Calculated properties

crystal & symmetry & case & functional & remark & result \\
\hline
tetragonal RhNiTi$_2$ & P4/mmm & - & PBEsol & - & density of electronic states g(E) within roughly 0.2 eV on either side of the Fermi level 1.151 states/eV per atom; average electron speed at the Fermi level 2.720 10⁵ m/s; modulus of rigidity (Hill average) 49.97 GPa; E$_{Hill}$ 138.0 GPa; elastic stiffness coefficient c$_{11}$ 253.2 GPa; elastic stiffness coefficient c$_{12}$ 155.7 GPa \\
ScAuGe & P63mc & -1.5% biaxial strain in the (0001) plane & r2SCAN & doubtful & density of electronic states g(E) within roughly 0.2 eV on either side of the Fermi level 0.135 states/eV per atom \\
rock-salt ZrB & Fm-3m & - & PBE & - & density of electronic states g(E) within roughly 0.2 eV on either side of the Fermi level 0.591 states/eV per atom; average electron speed at the Fermi level 6.387 10⁵ m/s \\
cubic LaIn$_3$ & Pm-3m & - & rev-vdW-DF2 & doubtful & density of electronic states g(E) within roughly 0.2 eV on either side of the Fermi level 0.562 states/eV per atom; average electron speed at the Fermi level 4.815 10⁵ m/s \\